Simulation summary

With r²SCANh, we obtain for Ni3MnO6 (space group P-1) a formation energy of -1.48 eV per atom. With DFT-HSE06, we obtain for ZnV4S8 (space group F-43m) (carriers: electrons) (remark: without spin-orbit coupling) an electron mass in HSE06, in the lightest direction of 4.43 mₑ, an electron mass in HSE06, in the heaviest direction of 4.43 mₑ, a density-of-states mass of the electrons in HSE06 of 2.93 mₑ, an assured density-of-states mass of the electrons in HSE06 of 2.93 mₑ, a complexity factor of the electrons in HSE06 of 0.5 and an assured complexity factor of the electrons in HSE06 of 0.5. With Boltzmann equation in r²SCAN+rVV10, we obtain for SnAs2 (space group #55) (temperature: 300) a mean width of the phonons, as a share of their frequency, at 300 K by the Boltzmann equation in r2SCAN of 0.57 % and a share of the lattice thermal conductivity that is tunnelling between modes at 300 K by the Boltzmann equation in r2SCAN of 0.98 %. Calculations on CuTiO3 (space group #8) with r²SCAN+U yield a largest atomic moment of 0.69 μB, a magnetisation of 0.00 T and a lead of parallel spins over the best other order of -1 meV per magnetic atom. Calculations on C11H10BN2F3 (space group #1) with r²SCAN+rVV10 yield a density of 1.48 g/cm³, an energy above competing phases of 474 meV/atom and a cohesive energy of 4.89 eV/atom. Calculations on SmHfZr4GeNbO16 (space group #17) with an optimally tuned hybrid (remark: 4f levels left out) yield a theoretical band gap of 5.90 eV. With r²SCAN+rVV10, we obtain for GaSiTe (space group #166) a bulk modulus of 35 GPa. Calculations on Zn5In18AlO5N19 (space group Pm) with r²SCAN+rVV10 yield a shear modulus of 52 GPa and a Young's modulus of 140 GPa.